Calculated properties

| crystal | space group | system | functional | remark | result |
|---|---|---|---|---|---|
| BaGaAlSe4 | P4/nbm | +0.75% biaxial strain in the (001) plane | MACE-MPA-0 (machine-learned potential) | - | lowest zone-centre optic mode frequency (negative when imaginary) 35.24 1/cm |
| ordered GeS$_{0.5}$Se$_{1.5}$ | P$\bar{3}$m1, #164 | - | r2SCAN+rVV10 | without LO-TO splitting | highest optical phonon frequency at Γ 334 1/cm |